With r2SCAN+rVV10, we obtain for rhombohedral CdAl₄Sb₄S(112̄0) [No. 160] a semilocal electron affinity of 3.94 eV and a semilocal ionisation energy of 4.99 eV.
Calculations on a (112) slab of tetragonal strontium telluride (SrTe₂) [No. 140] with r2SCAN+rVV10 (remark: about 0.4 eV more on a face of like energy) yield a semilocal electron affinity of 3.54 eV and a semilocal ionisation energy of 3.98 eV.
Calculations on the (001) surface of FeSb3O7 [P21] with r2SCAN+rVV10 (remark: a learned potential puts a cut that couldn't be used 0.06 J/m² lower) yield a semilocal electron affinity of 3.62 eV and a semilocal ionisation energy of 4.93 eV.
With r2SCAN+rVV10, we obtain for the (010) surface of LiInS2 [Pna21] a semilocal electron affinity of 3.96 eV and a semilocal ionisation energy of 6.71 eV.
With r2SCAN, we obtain for orthorhombic magnesium silicon nitride(100) a semilocal electron affinity of 0.90 eV and a semilocal ionisation energy of 5.68 eV.
With r2SCAN+U+rVV10, we obtain for monoclinic CaNiSi₂O₆(010) [No. 15] (remark: about 0.9 eV more on a face of like energy) a semilocal electron affinity of 2.37 eV and a semilocal ionisation energy of 7.12 eV.
Calculations on a (110) slab of sinoite (disilicon dinitride oxide) with r2SCAN yield a semilocal electron affinity of 1.50 eV and a semilocal ionisation energy of 7.08 eV.
With r2SCAN+rVV10, we obtain for orthorhombic BaUSi₂O₈(010) [No. 63] a semilocal electron affinity of 4.06 eV and a semilocal ionisation energy of 6.79 eV.
Calculations on tetragonal Cu₂ZnSiTe₄(001) [No. 121] with r2SCAN+rVV10 (remark: about 0.3 eV more on a face of like energy) yield a semilocal electron affinity of 3.82 eV and a semilocal ionisation energy of 4.45 eV.
With r2SCAN+rVV10, we obtain for a (100) slab of tetragonal K₃VO₄ (potassium orthovanadate) [No. 121] (remark: a learned potential puts a cut that couldn't be used 0.11 J/m² lower; the crystal distorts in a learned potential) a semilocal electron affinity of 2.00 eV and a semilocal ionisation energy of 6.22 eV.
With r2SCAN, we obtain for the (110) surface of MgAl2GeN4 [I-42m] (remark: from the mean of two faces 0.8 eV apart) a semilocal electron affinity of 2.20 eV and a semilocal ionisation energy of 6.15 eV.
With r2SCAN+U+rVV10, we obtain for columbite-type nickel metavanadate(010) a semilocal electron affinity of 6.05 eV and a semilocal ionisation energy of 8.15 eV.
With r2SCAN, we obtain for the (010) surface of orthorhombic BeSiN2 [Pna21] a semilocal electron affinity of 1.24 eV and a semilocal ionisation energy of 7.04 eV.
With r2SCAN+rVV10, we obtain for the (110) surface of Bi2WO6 [Aea2] (remark: a learned potential puts a cut that couldn't be used 0.11 J/m² lower) a semilocal electron affinity of 3.92 eV and a semilocal ionisation energy of 6.23 eV.
With r2SCAN, we obtain for the (100) surface of Ga2Si2O7 [P21/c] a semilocal electron affinity of 4.43 eV and a semilocal ionisation energy of 9.02 eV.
Calculations on a (100) slab of monoclinic Ba(SCN)₂ (barium thiocyanate) [No. 15] with r2SCAN+rVV10 (remark: about 0.4 eV less on a face of like energy) yield a semilocal electron affinity of 2.53 eV and a semilocal ionisation energy of 6.84 eV.
With r2SCAN+rVV10, we obtain for tetragonal MgGa₂GeN₄(110) [No. 121] a semilocal electron affinity of 3.44 eV and a semilocal ionisation energy of 6.06 eV.
With r2SCAN+rVV10, we obtain for the (001) surface of SnS3 [P21/m] (remark: about 0.3 eV more on a face of like energy) a semilocal electron affinity of 4.35 eV and a semilocal ionisation energy of 4.94 eV.
With r2SCAN+rVV10, we obtain for a (100) slab of tetragonal sodium erbium sulfide (NaErS₂) [No. 141] (remark: 4f levels left out) a semilocal electron affinity of 2.86 eV and a semilocal ionisation energy of 5.30 eV.
With r2SCAN+rVV10, we obtain for γ-orthorhombic boron(112) (remark: about 0.4 eV less on a face of like energy) a semilocal electron affinity of 4.00 eV and a semilocal ionisation energy of 5.60 eV.
Calculations on ordered inverse spinel magnesium orthotitanate(001) with r2SCAN yield a semilocal electron affinity of 2.43 eV and a semilocal ionisation energy of 6.47 eV.
Calculations on a (100) slab of tetragonal YVO₄ (yttrium orthovanadate) [No. 141] with r2SCAN yield a semilocal electron affinity of 4.52 eV and a semilocal ionisation energy of 7.96 eV.
Calculations on monoclinic Ba₂SiTe₄(101̄) [No. 11] with r2SCAN+rVV10 yield a semilocal electron affinity of 2.75 eV and a semilocal ionisation energy of 4.16 eV.
With r2SCAN+rVV10, we obtain for a (010) slab of monoclinic indium gallium telluride (InGaTe₃) [No. 9] a semilocal electron affinity of 4.07 eV and a semilocal ionisation energy of 5.03 eV.